Computed values

Crystal & Space group & System & Theory & Remark & Maximum zone-center phonon frequency (no LO-TO splitting) [cm^-1] \\
\hline
Cd2Sc3InO8 & R-3m & -3.6% biaxial strain in the (0001) plane, other dimensions held & r2SCAN+D3(BJ) & without LO-TO splitting & 700 \\
CoPt8 & I4/mmm & +1.5% biaxial strain in the (001) plane, other dimensions held & r2SCAN meta-GGA & without LO-TO splitting & 173 \\
ZnFeLu$_{2}$O$_{6}$ & R-3, rhombohedral & - & r2SCAN meta-GGA & doubtful; without LO-TO splitting & 645 \\
In$_{2}$K & Imma, orthorhombic & - & DFT (PBEsol) & without LO-TO splitting & 130 \\
ZnPSeS$_{2}$ & C2/m, monoclinic & - & r2SCAN+D3(BJ) & without LO-TO splitting & 565 \\
BaCa3Zn2 & P4mm & - & HSE06 hybrid DFT & without LO-TO splitting & 167 \\
Al$_{5}$N$_{2}$P$_{2}$As & R3m, rhombohedral & -2% uniaxial strain parallel to [1-100] & DFT (PBEsol) & without LO-TO splitting & 700 \\
B$_{5}$Bi$_{2}$As$_{2}$Sb & R3m, rhombohedral & - & r2SCAN meta-GGA & without LO-TO splitting & 666 \\
Al$_{2}$W$_{3}$Si$_{4}$ & C2, monoclinic & - & DFT (PBEsol) & without LO-TO splitting & 434 \\
VGeO4 & I-4 & -3% uniaxial strain along [001] & HISS & without LO-TO splitting & 1024 \\
InAuZr & F-43m, cubic & - & GAM & without LO-TO splitting & 156 \\
SnTaBa$_{2}$O$_{6}$ & Fm-3m, cubic & - & HSE06 hybrid DFT & without LO-TO splitting & 773 \\
NaAlBiH & P63mc & - & vdW-DF-cx & without LO-TO splitting & 1594 \\
Si$_{2}$SnGe & Cc, monoclinic & -2% uniaxial strain parallel to [001] & DFT (PBEsol) & without LO-TO splitting & 492 \\
Al$_{2}$GaP$_{2}$As & Imm2, orthorhombic & - & r2SCAN meta-GGA & without LO-TO splitting & 438 \\
Cu$_{3}$Ti & Pm-3m, cubic & - & r2SCAN meta-GGA & without LO-TO splitting & 243 \\
Ag$_{4}$Au$_{3}$ & Immm, orthorhombic & +2.4% uniaxial strain parallel to [010] & r2SCAN meta-GGA & without LO-TO splitting & 146 \\
HgRb$_{2}$GeSe$_{4}$ & I-42m, tetragonal & - & PET-OMat-S (machine-learned potential) & without LO-TO splitting & 254 \\
Mg2HgZn2Te5 & R3m & - & DFT (PBEsol) & without LO-TO splitting & 281 \\
Al$_{2}$In$_{2}$PAs$_{3}$ & R3m, rhombohedral & +3.38% [1-100]/[11-20] shear strain & HSE06 hybrid DFT & without LO-TO splitting & 376 \\
GaHg$_{2}$CuTe$_{3}$S & Cm, monoclinic & - & PET-OMAD-S+D3(BJ) (machine-learned potential) & without LO-TO splitting & 307 \\
TaNbCSn & P-3m1 & - & PET-MAD-S 1.6 (machine-learned potential) & without LO-TO splitting & 553 \\
Au2AgNiIn2 & C2 & +3% biaxial strain in the (010) plane, other dimensions held & DFT (PBEsol) & without LO-TO splitting & 198 \\
Al$_{3}$InP$_{2}$Sb$_{2}$ & Cm, monoclinic & under biaxial strain of -2% in the (001) plane & DFT (PBEsol) & without LO-TO splitting & 441 \\